K2NpSbO6 [Fm-3m]; r2SCAN meta-GGA; bandgap calculated with spin–orbit coupling (SOC): 0.30 eV
VO2 [C2/m]; GW (G0W0 from r²SCAN); bandgap calculated with spin–orbit coupling (SOC): 0.56 eV [lab value: VO2 (phase not stated): band gap 0.6 eV (approximate value)]